DFT results

DFT (r2SCAN) predicts that Ta incorporated on the Ti sublattice in rhombohedral CaTiF6 in R-3, No. 148 (on 1 of 4 sublattice sites) has a largest atomic spin magnetic moment of 0.270 μB.
DFT (r2SCAN) predicts that Cl incorporated on the O sublattice (5-fold site) in trigonal Ba4Ir2O9 in P-3m1, No. 164 (on 1 of 18 sublattice sites) has a near-Fermi-level density of states (DOS, window half-width ≈ 0.4 eV) of 0.287 states/eV per atom, a spin polarisation near the Fermi level of -75.96 %, a net spin magnetisation per cell of 7 μB and a largest atomic spin magnetic moment of 0.917 μB.
DFT (PBEsol) predicts that trigonal Cd4Zn2Se3Te3 in P3m1, No. 156 has a computed maximum gap around the Fermi energy of 0.257 eV and a computed HOMO-LUMO gap of 0.257 eV.
hybrid DFT (HSE06) predicts that neutral interstitial F in trigonal KAgRuF6 in P312, No. 149 (calculated in a cell of 27 atoms) has a computed HOMO-LUMO gap of 0.066 eV, a net spin magnetisation per cell of 7 μB and a largest atomic spin magnetic moment of 1.751 μB.
MACE-MPA-0 (machine-learned potential) gives a neutral Pd vacancy in YFePdSi2 in I-4m2 (25-atom cell, from the pure elements) an energy of formation of 1.86 eV.
DFT (r2SCAN) gives the (0 0 1) face of orthorhombic SrZnGa2 in Cmcm, No. 63 (10.1 Å thick layer) a mean distance to the closest neighbouring atom of 2.751 Å, a film thickness measured between the outermost atomic centers of 9.182 Å and a separation of the closest pair of atoms of 2.550 Å.
WC gives orthorhombic LaNiAu2 in Cmcm, No. 63 a near-Fermi-level density of states (DOS, window half-width ≈ 0.2 eV) of 0.541 states/eV per atom.
hybrid DFT (HSE06) predicts that a neutral Pd antisite on the Ge site in trigonal Ca2Pd6Ge3 in P31m, No. 157 (calculated in a cell of 33 atoms) has a near-Fermi-level density of states (DOS, window half-width ≈ 0.4 eV) of 0.359 states/eV per atom.
v2-sregTM gives Au substituting for Ag in Pt3Ag in P-6m2 (1 in 9) a near-Fermi-level density of states (DOS, window half-width ≈ 0.4 eV) of 1.097 states/eV per atom.
SCAN predicts that trigonal Ni9Hf4Ti5 in P31m, No. 157 (remark: doubtful: it includes the strain energy of another functional's geometry) has a ΔEf of -0.46 eV per atom.
r²SCAN+D3(BJ) predicts that monoclinic Hf2PtSe4Te2 in Cm, No. 8 has an atomic volume of 25.8 Å³/atom.
hybrid DFT (HSE06) gives a (11-20) film of TaNi2P2 (about 15 Å thick (on the ordered crystal's own axes), with Co for the outermost Ni) a computed band-gap energy of 0.00 eV.